formula & space group & system & functional & remark & result & measured \\
\hline
trigonal Ba3 Hf2 O9 Sn1 & P$\bar{3}$m1, no. 164 & - & PBEsol & doubtful & orientationally averaged effective hole mass (harmonic average) 1.105 m_0 & - \\
monoclinic ordered Ge$_{1.5}$Si$_{1.5}$N$_{4}$ & Pm, no. 6 & +1.5% equibiaxial strain in (100) & PBE & - & volume per atom 11.8 Å³/atom & - \\
tetragonal Ga2 La1 O6 Y1 & P4/mmm, no. 123 & at p = 3 GPa & rSCAN & - & conduction-band effective mass 0.57 m_0 & - \\
rhombohedral Al1 Fe1 La2 O6 & R$\bar{3}$, no. 148 & [1$\bar{1}$00] axis strained uniaxially by -1.2% & PBEsol & doubtful: the run may have ended in a false, metastable or unconverged electronic or spin state & maximum local spin moment 0.880 Bohr magnetons; elastic strain energy 0.329 meV/atom & - \\
Ge3C & P-4m2 & - & r2SCAN & - & C33 199.7 GPa; C44 93.38 GPa; Vickers hardness (empirical model) 11.45 GPa; longitudinal sound velocity v$_{l}$ (polycrystalline) 6.046 km s⁻¹; transverse sound velocity v$_{t}$ of the polycrystalline aggregate 3.670 km s⁻¹; θ$_{D}$ from elastic constants 470.0 K & - \\
tetragonal ordered CdSe$_{0.5}$S$_{0.5}$ & P$\bar{4}$m2, no. 115 & [100] axis strained uniaxially by -1% & PBE+D3(BJ) & - & calculated lowest direct bandgap 0.770 eV & - \\
monoclinic C2 Mo1 Re1 Se2 & P2/m, no. 10 & - & PBE & - & electronic density of states near the Fermi level (within about 0.2 eV) 0.382 states/eV per atom & - \\
tetragonal C1 Fe1 O2 Sr1 & P4/mmm, no. 123 & [001] axis strained uniaxially by -3% & PW91+U & - & net magnetization 0.40 μB/atom & - \\
monoclinic Ge1 Hf3 Si3 Ta1 & Pm, no. 6 & - & PBEsol & - & volume per atom 16.5 Å³/atom & - \\
trigonal ordered Mg$_{0.5}$Zn$_{0.5}$O & P3m1, no. 156 & - & PBEsol & - & lowest zone-center optical phonon frequency (negative if imaginary) 83.95 cm⁻¹; mean high-frequency relative permittivity 3.820; directionally averaged long-wavelength refractive index 1.954 & - \\
hexagonal La1 Te1 & P6$_{3}$mc, no. 186 & - & PET-MAD-S 1.6 (machine-learned potential) & - & θ$_{D}$ from elastic constants 116.5 K & La1 Te1 (NaCl type, Fm-3m): Debye temperature 175 K (calorimetric, from specific heat at helium temperatures) \\
HfAuGa & P-6m2 & - & PBE & - & electronic density of states near the Fermi level (within about 0.4 eV) 0.478 states/eV per atom & - \\